Simulation summary

1. LaGaSe<sub>2</sub> [P2<sub>1</sub>]: AM05 calculated band gap 0.5 eV
2. YScGa [P4/nmm]: r²SCAN formation energy -0.6 eV/atom
3. Zr<sub>3</sub>VCN [Imm2], lattice fixed to that of Ti<sub>3</sub>VCN: MACE-MPA-0 (machine-learned potential) (remark: without LO-TO splitting) highest zone-center phonon 814 cm-1
4. Zr2SSeTe2 [Pm]: r2SCAN+D3(BJ) volume 28 Å³/atom
5. Y<sub>2</sub>LiSb<sub>4</sub> [P-4m2]: optB88-vdW formation energy -0.7 eV/atom
6. PdNiIn<sub>2</sub> [P4/mmm]: GGA-PBEsol (remark: without LO-TO splitting) highest zone-center phonon 170 cm-1
7. Cd4Zn2SeS3Te2 [C2]: LDA volume 26 Å³/atom
8. ordered K<sub>0.5</sub>Li<sub>0.5</sub>F [R-3m]: GGA-PBEsol formation energy -2.6 eV/atom